First-principles data

crystal & space group & method & remark & formation enthalpy [eV/atom] & measured \\
\hline
GaAl2BN4 & I-4 & r2SCAN & - & -1.17 & - \\
Cd$_{4}$ZnSeTe$_{4}$ & I-4m2 & LDA & - & -0.39 & - \\
Hf$_{2}$Ir & I4/mcm & HSE06 & doubtful: it includes the strain energy of another functional's geometry & -0.79 & - \\
MgPdTe & F-43m & HSE06 & - & -0.89 & - \\
W$_{3}$GeSi$_{2}$ & P4/mmm & PET-MAD-S 1.6 (machine-learned potential) & - & 0.17 & - \\
CaBeZn$_{2}$O$_{4}$ & I-42m & HSE06 & - & -2.14 & - \\
CuInTeS & Cc & LDA & - & -0.40 & - \\
KAgZnSeS & P-1 & PBEsol & doubtful: it relaxed to a cell whose proportions differ from the given one's by over 8% & -0.69 & - \\
HfAuNiZn & F-43m & PBEsol & - & -0.38 & - \\
NaZr$_{2}$AsTe$_{2}$ & R-3m & TPSS & doubtful: it includes the strain energy of another functional's geometry & -1.11 & - \\
HfPdCuSi$_{2}$ & I-4m2 & r2SCAN+SOC & - & -0.60 & - \\
V$_{2}$RhSi$_{2}$ & P4/mbm & HSE06 & doubtful: it includes the strain energy of another functional's geometry & -0.67 & - \\
Pb$_{4}$SiGe$_{3}$ & R3m & MACE-MPA-0 (machine-learned potential) & - & 0.28 & - \\
CaZn$_{4}$O$_{5}$ & C2/m & MACE-MPA-0 (machine-learned potential) & - & -1.75 & - \\
CoAu$_{5}$ & Cmmm & r2SCAN+rVV10 & not the ground state & 0.07 & - \\
LiClF$_{2}$ & P6$_{3}$/mmc & GAM & - & -1.60 & - \\
NaC & Immm & PBEsol & - & 0.29 & Na2C2 (I41/acd): formation enthalpy 17.16 kJ/mol (298 K) \\
ZrNiSi & P63mc & PBEsol & - & -0.93 & - \\
Ba$_{2}$ZrSnO$_{6}$ & Fm-3m & PBEsol & - & -2.87 & - \\
MgNiZn & Imma & PBEsol & - & -0.27 & - \\
Cu$_{3}$GeN & Pm-3m & PBEsol & - & 0.35 & - \\
Ga$_{6}$P$_{4}$AsSb & P3m1 & PBEsol & - & -0.29 & - \\
TaW$_{2}$MoP$_{4}$ & P-6m2 & r2SCAN & - & -0.64 & - \\
SnSTe & C2/m & HSE06 & doubtful: it includes the strain energy of another functional's geometry & -0.22 & - \\
LaTiSi$_{3}$ & P6$_{3}$/mmc & PBEsol & - & -0.75 & - \\
Mn$_{2}$Hg$_{2}$STe$_{3}$ & R3m & r2SCAN & - & -0.40 & - \\
Mg$_{2}$Zn$_{2}$S$_{3}$Se & Pm & r2SCAN & - & -1.28 & - \\
In2Ga2AlSb5 & Imm2 & PBEsol & - & -0.09 & - \\
Ca$_{3}$Al$_{2}$Te$_{6}$ & R3 & r2SCAN & - & -1.08 & - \\
Li$_{2}$CuGaF$_{6}$ & C2/m & r2SCAN & - & -2.62 & - \\
Sr$_{4}$Li$_{3}$AgAs$_{4}$ & Imm2 & LDA & doubtful: it includes the strain energy of another functional's geometry & -1.01 & - \\
CsRbAlInO4 & P2/m & r2SCAN+D3(BJ) & - & -2.00 & - \\